We ran HISS on Ga2AlN2P (P3m1) and found that its D(E) averaged from about 0.4 eV below to about 0.4 eV above EF is 0.026 states/eV per atom. When the (001) surface of MgRh2Si (Cmcm) (14.0 Å film) is calculated with DFT (r2SCAN), the mean distance to the closest neighbouring atom is 2.429 Å, the extent of the slab's atomic coordinates along the surface normal is 13.23 Å and the shortest interatomic distance d_min is 2.273 Å. We ran DFT-PBEsol on Mg3Sc4Al (P4/mmm) (remark: without LO-TO splitting) and found that its top zone-centre optical mode is 275 1/cm. We ran DFT (r2SCAN) on neutral Sn_Cu (site 1 of 6) in orthorhombic NiCu11Sn4 (Pmm2) (32-atom cell) and found that its D(E) averaged from about 0.4 eV below to about 0.4 eV above EF is 0.269 states/eV per atom. When neutral Vac_Zr (site 2 of 2) in monoclinic HfZr4C5 (C2/m) (30-atom cell, from the pure elements) is calculated with DFT (r2SCAN), the formation energy E_f is 9.82 eV. When neutral Zn_Mg (site 2 of 2) in trigonal Mg2HgZn3Te6 (P3m1) (36-atom cell, from the pure elements) is calculated with MACE-MPA-0 (machine-learned potential), the formation energy E_f is 0.81 eV. We ran DFT-PBEsol on monoclinic PtCu2Al (C2/m) (remark: without LO-TO splitting) and found that its top zone-centre optical mode is 328 1/cm. When neutral Vac_Ti in monoclinic LaTi2Zn9 (C2/m) (36-atom cell, from the pure elements) is calculated with optPBE-vdW (remark: doubtful: it includes the strain energy of another functional's geometry), the formation energy E_f is 1.85 eV.